Computed values

DFT (r2SCAN) gives S substituting for Si at the coincidence interface of tetragonal MoSi2(110) with Ti(0001) (most stable site, one solute atom per 0.71 nm², matched at 4:9 surface cells, rotated by 0.1°, Ti strained by 2.8% and 2.5%) (remark: an idealized interface, with no sites tried inside the Ti; a lower structure may exist; a lower, rearranged form isn't counted) a closest S-Ti separation at the solute atom of 2.31 Å, a closest S-Mo separation at the solute atom of 2.41 Å, a closest S-Si separation at the solute atom of 2.55 Å and a Voronoi volume VV of solute S of 12.9 Å3.
DFT (r2SCAN) gives S substituting for Ru at the coincidence interface of RuAl(110) with Ti(0001) (most stable site, one solute atom per 1.26 nm², matched at 10:18 surface cells, rotated by 5.3°, Ti strained by -2.2% and -4.2%) (remark: an idealized interface, with no sites tried inside the Ti) a closest S-Ti separation at the solute atom of 2.32 Å, a closest S-Ru separation at the solute atom of 2.33 Å, a closest S-Al separation at the solute atom of 2.44 Å, a Hirshfeld magnetic moment of the sulfur solute of 0.00 μB and a Voronoi volume VV of solute S of 14.4 Å3.
DFT (r2SCAN) gives S substituting for Cu at the coincidence interface of Al-terminated θ-CuAl2(001) with Ti(0001) (most stable site, one solute atom per 1.08 nm², matched at 3:15 surface cells, rotated by 15°, Ti strained by 0.1% and -3.6%) (remark: an idealized interface, with no sites tried inside the Ti; the partner has distorted; the host has moments that may be an artifact; the interface was relaxed in a higher electronic state) a closest S-Ti separation at the solute atom of 2.36 Å, a closest S-Al separation at the solute atom of 2.52 Å, a closest S-Cu separation at the solute atom of 3.21 Å, a Hirshfeld magnetic moment of the sulfur solute of 0.00 μB and a Voronoi volume VV of solute S of 16.2 Å3.